First-principles data

ZrPtS<sub>2</sub>Se<sub>2</sub> (Pm, no. 6)
functional: DFT (r2SCAN)
remark: doubtful
effective mass of electrons: 0.49 m_e

W<sub>2</sub>MoS<sub>6</sub> (Cm, no. 8), isolated sheet, thickness of 2 layers
functional: PBE+D3(BJ)
remark: doubtful
valence band maximum below the vacuum level: 5.3 eV

GdFeO3-type monostrontium ruthenate(100), t<sub>film</sub> = 8.2 Å
functional: DFT (PBEsol)
surface formation energy: 1.3 J/m²

B<sub>2</sub>CTe (P3m1, no. 156), isolated sheet, 1-layer
functional: rev-vdW-DF2
DOS near E<sub>F</sub> (about ±0.2 eV): 0.267 states/eV per atom

TiNiSi<sub>4</sub>(11-20) (R-3m, no. 166), t<sub>film</sub> = 5.5 Å
functional: DFT (PBEsol)
mean distance to the closest neighbouring atom: 2.324 Å
slab thickness d between the centres of the outermost atoms: 3.766 Å
smallest interatomic separation: 2.254 Å

CaCuH<sub>3</sub> (Pm-3m, no. 221), Co<sub>Cu</sub> center, 1/8 substitution
functional: DFT (PBEsol)
DOS near E<sub>F</sub> (about ±0.4 eV): 0.125 states/eV per atom

boron subarsenide (R-3m, no. 166), C<sub>B</sub> center (next to 6 B), 1/24 substitution
functional: DFT (PBE)
energy of substitution: 3.0 eV

ordered GaP<sub>0.5</sub>As<sub>0.5</sub> (P3m1, no. 156), Ge<sub>Ga</sub> center (site 4 of 6), 1/18 substitution
functional: DFT (r2SCAN)
remark: doubtful
total magnetization of the cell: 0.375 Bohr magnetons
maximum atom-resolved spin moment: 0.060 Bohr magnetons

In<sub>4</sub>P<sub>2</sub>AsSb (Pmm2, no. 25), P<sub>In</sub><sup>0</sup> center (next to 1 As, 2 P and 1 Sb), 32-atom supercell, elemental reference states
functional: DFT (PBEsol)
E<sub>form</sub>: 1.9 eV

TiSnSe<sub>4</sub> (P2/m, no. 10), isolated sheet, thickness of 2 layers
functional: PBE+D3(BJ)
work function Φ: 5.7 eV

ReBiO<sub>4</sub> (Cmcm, no. 63), C<sub>i</sub><sup>0</sup> center, supercell size: 24 atoms
functional: DFT (LDA)
remark: doubtful: the average over energy may be far from the value at the Fermi level itself, and can even change the other way
DOS near E<sub>F</sub> (about ±0.4 eV): 0.154 states/eV per atom

SnSi7C8 (P3m1), In substituting for Si (site 5 of 7), 14.3% In
functional: DFT (r2SCAN)
cell length a: 3.174 Å
lattice constant c: 21.41 Å
⟨d<sub>NN</sub>⟩ (dopant site, 4-fold coordination): 2.180 Å
lattice volume change on a per-atom basis: 6.063 %

TiGe<sub>2</sub>O<sub>6</sub>(001) (C2, no. 5), t<sub>film</sub> = 5.8 Å
functional: PBEsol+U
remark: doubtful: it includes the strain energy of another functional's geometry
surface formation energy: 1.3 J/m²

ordered Al<sub>0.5</sub>In<sub>0.5</sub>N (R3m, no. 160)
functional: DFT (r2SCAN)
remark: doubtful
orientationally averaged electronic relative permittivity ε<sub>r</sub>,∞: 5.747
directionally averaged long-wavelength refractive index: 2.397

PbZnS<sub>2</sub>(010) (Cm, no. 8), t<sub>film</sub> = 3.8 Å
functional: PBE0@PBE
remark: doubtful: the cells may differ in a second way, such as a distortion that only some of them made, so their differences needn't come from the stated change
calculated VBM–CBM gap: 4.2 eV

elemental silicon(001), H-capped slab of thickness 6.8 Å
functional: AM05
E<sub>surf</sub> with the bulk solid and H<sub>2</sub> molecules as reference states: 0.459 J/m²